DFT results

We ran r²SCAN+rVV10 on a shorted metal-ferroelectric-metal structure of Pca2_1 Hf0.5Zr0.5O2(001) with O-terminated IrO2(100) as top and bottom electrodes (10 cation planes thick, ordered alloy, rutile IrO2 strained to fit the film, abrupt single-domain model, polarization counted from cubic fluorite) (remark: not checked against measurements; the film became distorted at an interface) and found that its out-of-plane zero-field polarization of the structure in the film's middle (counted from cubic fluorite) is 37.1 μC/cm², its electric displacement field in the film's middle is 32.9 μC/cm², its out-of-plane strain in the film's middle (relative to the bulk at the same in-plane lattice) is 0.4 % and its mean out-of-plane polar cation-anion offset in the bulk is 0.29 Å.
We ran r²SCAN ΔSCF on an O atom (neighbours Zn at 1.98 Å (which has 4 O), Zn at 1.99 Å (4 O), Zn at 2.01 Å (4 O), In at 2.18 Å (3 O); 1.54 Å from the defect) at an O vacancy (charge 0; the missing O was bonded to 1 In, 1 Ga and 2 Zn; nearest metals In at 1.6 Å, Ga at 1.9 Å, Zn at 2.1 Å, Zn at 2.1 Å and Zn at 3.5 Å) in amorphous In-Ga-Zn-O (In:Ga:Zn = 1:3:6) (remark: not checked against measurements; a learned potential made the glass) and found that its core-level O 1s binding-energy shift (relative to its element's mean in the defect-free film) is -0.03 eV.